Calculated properties

[DFT (r2SCAN)] PdPtCu [P-3m1], (0001) surface: adsorption energy of O by r2SCAN = 1.46 eV, adsorption energy of OH by r2SCAN = 0.85 eV, adsorption energy of O less that of OH by r2SCAN = 0.61 eV
[r2SCAN+rVV10] orthorhombic lithium palladium chloride (Li2PdCl6) [#70]: formation energy = -1.3 eV/atom
[r2SCAN+rVV10] monoclinic lead thorium fluoride (PbThF8) [#7]: formation energy = -3.3 eV/atom
[DFT (r2SCAN)] rhombohedral neodymium yttrium titanium oxide (Nd3YTi4O14) [#166], (11-20) surface plane: surface energy = 1.2 J/m2
[PBEsol barriers and modes in the five-frequency model] Hf in the Rh matrix at −0.8 GPa and a temperature of 800 °C (remark: positive pressure is hydrostatic tension): log10 of the solute's D in cm²/s = -19.93
[DFT (r2SCAN)] cubic Li-Lu-Ir compound LiLu2Ir (111) [#225]: surface energy = 1.2 J/m2
[r2SCAN+rVV10] trigonal MgIBr [#164]: calculated excess of a free layer's least direct gap over its band gap = 0.00 eV, depth of a free layer's highest filled level below the vacuum's = 6.49 eV, step in the vacuum level across a free layer = 0.00 eV, calculated excess of a free layer's band gap over the crystal's = 0.41 eV, net moment of a free layer = 0 μB per nm²
[DFT (r2SCAN)] orthorhombic cesium lithium indium oxide (Cs2Li3InO4) [#68]: magnetic moment = 0.0 μB/atom